Computed values

| Crystal | Space group | System | Method | Result | measured |
|---|---|---|---|---|---|
| VSnO4 | Cmmm | +3.6% shear strain between [100] and [001] | revTPSS | max. atomic spin moment m_s 0.988 Bohr magnetons | - |
| lithium orthotellurate (Li6TeO6) | R-3 | ε_biax = +3.6% in the (0001) plane, all other strains zero | PBEsol | electron band mass 0.68 m₀ | - |
| titanium trialuminide (TiAl3) | I4/mmm | keeping the ZrAl3 lattice | LDA (VWN) | calculated electronic band gap 0.00 eV | unstrained TiAl3 (phase not stated): band gap = 0 eV (metallic, no gap) |
| Ca2H2ClBr | P4mm | ε_biax = -3% in the (001) plane, all other strains zero | PET-MAD-S 1.6+D3(BJ) (machine-learned potential) | strain energy E_s 12.23 meV atom⁻¹; half-trace of the in-plane stress tensor (compression negative) -3.933 GPa | - |